Simulation summary

formula; symmetry; theory; electronic DOS in a window of about ±0.4 eV centered on the Fermi energy [states/eV per atom]
tetragonal RuSn2; I4/mcm, No. 140; DFT-r2SCAN; 0.628